First-principles data

HSE06 gives LiNbO2 (space group P63/mmc) a magnetic moment of 0.00 Bohr magnetons per atom. r2SCAN predicts that a (103)-oriented surface of CuAlGeSiAs4 (space group I-4, No. 82) has a surface formation energy of 0.83 J m⁻². r2SCAN+rVV10, for the best-conducting or the mean polarisation predicts that RbB4N4 (space group P-3m1, No. 164) has a photon energy at which the interband ε2 reaches 1 for the best-conducting or the mean polarization of 5.27 eV and an energy ħω_pl of the lowest plasma resonance (highest-conductivity or mean polarisation) of 1.74 eV. r2SCANh gives LiBiHgAl2Te3 (space group Pmm2) a computed smallest direct gap of 0.32 eV, a crystal density of 5.58 g/cm^3 and a formation energy ΔEcp relative to the most competing phases of 79 meV/atom. r2SCAN gives CaHfSi2O7 (space group C2, No. 5) a shear modulus G of 69 GPa and a Young modulus of 180 GPa. Boltzmann equation in PET-MAD, on a structure that the potential relaxed and DFT didn't gives BaCu2O2 (space group I41/amd) (temperature: 300, grain: 50) an average lattice thermal conductivity at 300 K for a grain size of 50 nm (BTE, machine-learning potential) of 1.82 W m⁻¹ K⁻¹. r2SCAN predicts that LaGeBO5 (space group P31, No. 144) has a crystal density of 5.15 g/cm^3, a formation energy ΔEcp relative to the most competing phases of -5 meV/atom and an atomization energy per atom of 6.30 eV per atom. r2SCAN predicts that Cu7S3Cl4 (space group P3m1, No. 156) has a formation energy from the elements of -0.49 eV per atom. r2SCAN predicts that a (110)-oriented surface of RbAg2Au3 (space group Cmmm, No. 65) has a WF of 2.55 eV. PBEsol gives TiV3B4 (space group Pmm2, No. 25) a V/N of 9.2 Å³/atom. Boltzmann equation in PET-MAD, on a structure that the potential relaxed and DFT didn't predicts that Ge2Si (space group Cmcm, No. 63) (temperature: 300) has a relative weight of the Wigner coherence term in κ_lat at 300 K (BTE with an ML interatomic potential) of 0.30 %, a four-phonon scattering rate normalized to the total rate for heat-carrying phonons at 300 K (BTE with MLP force constants) of 6.8 %, a thermal-conductivity-weighted median phonon mean free path at 300 K from the BTE with a machine-learning interatomic potential of 334.8 nm, a phonon thermal conductivity along a at 300 K from the BTE with MLIP force constants of 42.38 W m⁻¹ K⁻¹, a MLIP-BTE κl ∥ b at 300 K of 31.66 W m⁻¹ K⁻¹ and a MLIP-based BTE lattice thermal conductivity along c at 300 K of 20.79 W m⁻¹ K⁻¹. HSE06 predicts that PdSiS (space group P213, No. 198) has a computed smallest direct gap of 1.46 eV.